Computed values

When NbFe (space group Pm-3m) is calculated with r2SCAN, the V/N is 15 Å³ per atom.